First-principles data

r²SCAN predicts that F interstitial at the NiSi0.5Ge0.5(010)/Si0.5Ge0.5(001) interface (sheet concentration of 0.81×10¹⁴ atoms/cm²) (remark: another sort of site lies lower; a nearly equal site gives another shift; an idealized interface; this method failed its lab check) has an E(solute at interface) − E(solute in bulk Si0.5Ge0.5) of -0.94 eV and an E(solute at interface) − E(solute in bulk NiSi0.5Ge0.5) of -2.23 eV.